crystal	space group	case	theory	remark	result
WMo	Pmm2	(010) surface, 15.6 Å film	PBEsol	-	mean distance to the nearest neighbour 2.677 Å; distance between the film's outermost nuclei 13.20 Å; shortest distance between two atoms 2.637 Å
tetragonal TiCu4S4	I-42m, No. 121	(0 0 1)-oriented surface, 5.2 Å thick	PBEsol	-	mean distance to the nearest neighbour 2.192 Å; distance between the film's outermost nuclei 2.927 Å; shortest distance between two atoms 2.112 Å
orthorhombic NbTiGe4	Amm2, No. 38	(0 1 0)-oriented surface, 5.6 Å thick	PBE	-	mean distance to the nearest neighbour 2.623 Å; distance between the film's outermost nuclei 3.884 Å; shortest distance between two atoms 2.551 Å
monoclinic Mo2VGeSi5	Cm, No. 8	(0 1 0)-oriented surface, 4.5 Å thick	PBEsol	-	mean distance to the nearest neighbour 2.492 Å; distance between the film's outermost nuclei 3.464 Å; shortest distance between two atoms 2.466 Å
rhombohedral HgCd4S5	R3m, No. 160	(11-20)-oriented surface, 8.3 Å thick	r2SCAN	-	mean distance to the nearest neighbour 2.486 Å; distance between the film's outermost nuclei 6.785 Å; shortest distance between two atoms 2.469 Å
monoclinic ZrHf3SSe7	Cm, No. 8	2D sheet, 2L	PBE+D3(BJ)	-	mean distance to the nearest neighbour 2.627 Å; height between the outermost atoms 9.261 Å; mean spacing of the layers 6.061 Å
rhombohedral Bi2Te2Se	R-3m, No. 166	2D sheet, 3L	PBE+D3(BJ)	-	mean distance to the nearest neighbour 3.051 Å; height between the outermost atoms 27.04 Å; mean spacing of the layers 9.908 Å
monoclinic TiHfO4	C2/m, No. 12	(1 0 0)-oriented surface, 15.1 Å thick	PBEsol	-	mean distance to the nearest neighbour 1.942 Å; distance between the film's outermost nuclei 13.50 Å; shortest distance between two atoms 1.881 Å
NaCl-type SrS	-	(1 1 0)-oriented surface, 12.8 Å thick	PBE	-	mean distance to the nearest neighbour 2.936 Å; distance between the film's outermost nuclei 10.64 Å; shortest distance between two atoms 2.890 Å
Rh2CdSn	Fm-3m	(110) surface, 9.0 Å film	PBEsol	-	mean distance to the nearest neighbour 2.702 Å; distance between the film's outermost nuclei 7.304 Å; shortest distance between two atoms 2.654 Å
tetragonal Bi2O2Se	I4/mmm, No. 139	(1 0 0)-oriented surface, 5.9 Å thick	PBE	-	mean distance to the nearest neighbour 2.417 Å; distance between the film's outermost nuclei 4.207 Å; shortest distance between two atoms 2.135 Å
Ga5P4As	Cm	(010) surface, 3.9 Å film	PBE	-	mean distance to the nearest neighbour 2.324 Å; distance between the film's outermost nuclei 2.768 Å; shortest distance between two atoms 2.308 Å
FeB-type TiSi	Pnma, No. 62	(1 0 0)-oriented surface, 16.1 Å thick	PBEsol	-	mean distance to the nearest neighbour 2.451 Å; distance between the film's outermost nuclei 14.53 Å; shortest distance between two atoms 2.364 Å
rhombohedral CuMn	R-3m, No. 166	(11-20)-oriented surface, 9.0 Å thick	PBE	not the ground state	mean distance to the nearest neighbour 2.555 Å; distance between the film's outermost nuclei 8.264 Å; shortest distance between two atoms 2.494 Å
orthorhombic Ga2ZrSc	Pmmm, No. 47	(1 1 0)-oriented surface, 9.6 Å thick	PBEsol	-	mean distance to the nearest neighbour 2.841 Å; distance between the film's outermost nuclei 7.409 Å; shortest distance between two atoms 2.809 Å
orthorhombic IrWO4	Cmmm, No. 65	(0 1 0)-oriented surface, 9.9 Å thick	LDA	-	mean distance to the nearest neighbour 1.948 Å; distance between the film's outermost nuclei 9.055 Å; shortest distance between two atoms 1.908 Å
hexagonal Al2CO	P-6m2, No. 187	(11-20)-oriented surface, 3.4 Å thick	LDA	-	mean distance to the nearest neighbour 1.887 Å; distance between the film's outermost nuclei 2.349 Å; shortest distance between two atoms 1.855 Å
orthorhombic MnMo	Cmmm, No. 65	(1 0 0)-oriented surface, 10.9 Å thick	PBE	-	mean distance to the nearest neighbour 2.545 Å; distance between the film's outermost nuclei 9.474 Å; shortest distance between two atoms 2.458 Å
PtTiSi2	-	slab cut parallel to the (010) plane, approximately 11 Å thick, indexed in the ordered unit cell, with Al on the outermost Si sites	PBEsol	-	mean distance to the nearest neighbour 2.498 Å; height between the outermost atoms 10.11 Å; distance from a replaced site to the nearest atom of the rest of the film 2.584 Å
β-tin-type InSb	I-4m2	(100) surface, 14.5 Å film	PBEsol	-	mean distance to the nearest neighbour 2.962 Å; distance between the film's outermost nuclei 11.74 Å; shortest distance between two atoms 2.947 Å
hexagonal BP	P63/mmc, No. 194	2D sheet, 3L	rev-vdW-DF2	-	mean distance to the nearest neighbour 1.853 Å; height between the outermost atoms 7.175 Å; mean spacing of the layers 3.587 Å
phenacite-type Ge3N4	-	(0001)-oriented surface, 4.6 Å thick	PBEsol	-	mean distance to the nearest neighbour 1.804 Å; distance between the film's outermost nuclei 3.876 Å; shortest distance between two atoms 1.750 Å
rhombohedral GaInPAs	R3m, No. 160	(11-20)-oriented surface, 8.3 Å thick	PBE	-	mean distance to the nearest neighbour 2.440 Å; distance between the film's outermost nuclei 6.805 Å; shortest distance between two atoms 2.344 Å
hexagonal SnFe3	P63/mmc, No. 194	(0001)-oriented surface, 4.3 Å thick	PBEsol	-	mean distance to the nearest neighbour 2.455 Å; distance between the film's outermost nuclei 2.968 Å; shortest distance between two atoms 2.358 Å